[r2SCAN+rVV10] Pm3Ac2S4 in P-3m1, trigonal, element: F (remark: 4f levels left out): theoretical Eg (F-filled) = 0.00 eV